Simulation summary

compound  space group  functional  remark  largest atomic moment [μB]  magnetisation [T]  size of the spin polarisation at Fermi level [%]  lead of parallel spins over the best other order [meV per magnetic atom]
cubic CrOs2Be  No. 225  r2SCAN meta-GGA  the magnetic order is undecided  0.50  0.09  48  0.0
hexagonal Ti8Ge  No. 189  r2SCAN meta-GGA  -  0.15  0.02  15  0.0